First-principles data

Calculations on BeCdHgZnS4 [Pm] with DFT-HSE06 yield a min. optical phonon freq. at Γ (imag. as negative) of 37.74 cm⁻¹. With PET-OMat-S (machine-learned potential), we obtain for Ba2SnO4 (barium orthostannate) [Pbam] a min. optical phonon freq. at Γ (imag. as negative) of 64.47 cm⁻¹, a κ_l,avg (300 K) of 2.989 W/(m·K) and a mean phonon thermal conductivity κ_ph at 300 K, excluding phonon-isotope scattering of 2.996 W/(m·K).